DFT results

GGA-PBEsol predicts that NaHSe (P21/m) has a V/N of 18.8 Å^3/atom. GGA-PBEsol gives Ir8Si (I4/mmm) a C33 of 521.2 GPa, a C44 of 183.4 GPa, a Poisson's ratio ν<sub>H</sub> in the Hill approximation of 0.334, a longitudinal wave velocity of the polycrystalline aggregate of 5.057 km s⁻¹, a v<sub>t</sub> (polycrystal) of 2.528 km s⁻¹ and a Debye characteristic temperature from elastic data of 351.1 K. GGA-PBEsol gives Sr<sub>2</sub>Cr<sub>2</sub>O<sub>5</sub> (strontium chromium oxide) (#47) a V/N of 12.2 Å^3/atom. BEEF-vdW predicts that intermetallic SrPt<sub>4</sub>Sn (#216) has a DOS within ~0.2 eV of E<sub>F</sub> of 0.588 states/eV per atom, a C11 of 165.4 GPa, a C12 of 97.70 GPa and a C44 of -34.50 GPa. r²SCAN+D3(BJ) predicts that InSiTe<sub>3</sub> (#162) (+1% biaxial strain in the (0001) plane) has a calculated E<sub>g</sub> of 0.65 eV. PBEsol+SOC predicts that CdMnSSe (#25) has a magnetization M of 1.25 Bohr magnetons per atom. vdW-DF3-opt2 predicts that intermetallic Nb<sub>6</sub>MoPd (#47) (remark: doubtful: it includes the strain energy of another functional's geometry) has a configurational energy (I4/mmm ordering taken as zero) of -23.80 meV atom⁻¹. DFT-LDA predicts that intermetallic WRhPtPd (#99) has a DOS within ~0.4 eV of E<sub>F</sub> of 0.818 states/eV per atom. HSE predicts that bismuth oxyfluoride (#166) has a calculated E<sub>g</sub> of 4.39 eV. Experiment gives BiOF (P4/nmm) a band gap of 3.4 eV. BEEF-vdW gives intermetallic Ni<sub>3</sub>Rh<sub>5</sub> (#123) a DOS within ~0.2 eV of E<sub>F</sub> of 1.700 states/eV per atom. GGA-PBEsol gives intermetallic Ru<sub>4</sub>CoAu<sub>4</sub> (#139) (-3.6% biaxial strain in the (100) plane, other dimensions held) a DOS within ~0.2 eV of E<sub>F</sub> of 1.140 states/eV per atom, an electron spin polarization in an energy window around E<sub>F</sub> of -26.50 %, a maximum site-projected spin moment of 1.784 μB, an E(ε) − E(0) of 70.77 meV atom⁻¹ and an average in-plane normal stress (+ tensile, − compressive) of -23.65 GPa. HSE predicts that CsKNb<sub>2</sub>O<sub>6</sub> (cesium potassium niobium oxide) (#38) has a heat of formation of -2.53 eV atom⁻¹.